Simulation summary

formula & space group & case & method & remark & result \\
\hline
cubic GaAs & - & N interstitial, M_tot = 1 μ_B at q = 0, M_tot = 0 μ_B at q = -1 & r²SCAN & such values missed their lab check & PL FWHM (0 K, hole capture, initial charge -1) 0.14 eV \\
monoclinic ZrO2 & No. 14 & substitutional Au on the Zr site, net magnetization 1 μB (q = -2), 0 μB (q = -3), metastable geometry for q = -2 & r²SCAN & it has rearranged away from the named sites; one vibration describes it poorly; the host also self-traps holes; such values missed their lab check & PL FWHM (0 K, hole capture, initial charge -3) 0.37 eV \\
rutile SnO2 & - & substitutional Si on the Sn site, M_tot = 1 μ_B at q = +1, M_tot = 0 μ_B at q = 0 & HISS & such values missed their lab check & emission FWHM at 0 K for electron capture in charge state +1 0.53 eV \\
C & Fd-3m & Si on C's site next to interstitial H, net spin 1 μB at charge 0 and 0 μB at charge -1, in a metastable form at charge 0 & DD-r2SCAN & the pair isn't bound at some charges; such values missed their lab check & emission FWHM at 0 K for electron capture in charge state 0 0.40 eV; PL FWHM (0 K, hole capture, initial charge -1) 0.44 eV \\
monoclinic HfO2 & No. 14 & oxygen divacancy (Va(O)–Va(O)), O sites with 4 Hf ligands, mean bond length 2.20 Å, and 4 Hf ligands, mean bond length 2.20 Å, net spin moment 0 μB when the charge is 0 and 1 μB when it is -1, metastable geometry at charge 0 & r²SCAN & the host also self-traps holes; such values missed their lab check & PL FWHM (0 K, hole capture, initial charge -1) 0.43 eV \\
diamond cubic Si & Fd-3m & Ge on Si's site next to interstitial F, net spin 1 μB at charge 0 and 0 μB at charge -1, in a metastable form at charge -1 & HISS & one charge is never the lowest (negative U); it has rearranged away from the named sites; the pair isn't bound at some charges; one charge would lose its carrier to a band; such values missed their lab check & PL FWHM (0 K, hole capture, initial charge -1) 0.15 eV \\
wurtzite GaN & No. 186 & Sc–Li complex (Sc(Ga)–Li(Ga)), M_tot = 1 μ_B at q = -1, M_tot = 0 μ_B at q = -2 & HISS & such values missed their lab check & emission FWHM at 0 K for electron capture in charge state -1 0.49 eV; PL FWHM (0 K, hole capture, initial charge -2) 0.44 eV \\
α-Al2O3 & - & substitutional Mn on the Al site, M_tot = 3 μ_B at q = +1, M_tot = 4 μ_B at q = 0 & HSE06 & such values missed their lab check & PL FWHM (0 K, hole capture, initial charge 0) 0.73 eV \\
monoclinic Ga2O3 & - & substitutional Se on the O site, O site with 3 Ga ligands, mean bond length 1.91 Å, net spin moment 1 μB when the charge is +1 and 0 μB when it is 0 & HSE06 & one charge is never the lowest (negative U); such values missed their lab check & emission FWHM at 0 K for electron capture in charge state +1 0.53 eV \\
w-AlN & - & vacancy–Ca complex (Va(N)–Ca(Al)), M_tot = 0 μ_B at q = +2, M_tot = 1 μ_B at q = +1 & HSE06 & such values missed their lab check & emission FWHM at 0 K for electron capture in charge state +2 0.56 eV \\
4H-SiC & P63mc & S on C's site next to a vacancy of C, on the hexagonal site of C and the quasi-cubic site of C, net spin 1 μB at charge +3 and 0 μB at charge +2 & r²SCAN & the pair isn't bound at some charges; such values missed their lab check & emission FWHM at 0 K for electron capture in charge state +3 0.40 eV \\